PdAu2Sb6 in P-31m by r2SCAN+rVV10 → real part of the dielectric constant at a wavelength of 633 nm -13, Im(ε) at 633 nm 31
YBi2IrO8 in Cmmm by DFT (r2SCAN) → E_form -1.52 eV per atom
Ca2Ir4GeP3 in P-4m2 by DFT (r2SCAN) → abs(CQ) for Ge 43.8 MHz, max. NQR freq. (Ge) 7.31 MHz
IrO3 in P6_322 by DFT (r2SCAN) → density of states at the Fermi level 0.63 per eV per atom